Simulation summary

compound, symmetry, theory, result
trigonal Zn2Pd2Ca3P4, #164, r²SCAN, mean Bader basin volume (Ca) 13.5 Å³; mean Bader basin volume (Pd) 22.1 Å³; mean Bader basin volume (Zn) 14.2 Å³; mean Bader basin volume (P) 25.4 Å³
tetragonal Sn4Ir3NiBa2, #115, r²SCAN, nearest neighbours (Ir–Sn) 2.65 Å; nearest neighbours (Ni–Sn) 2.65 Å; nearest neighbours (Ba–Ni) 3.49 Å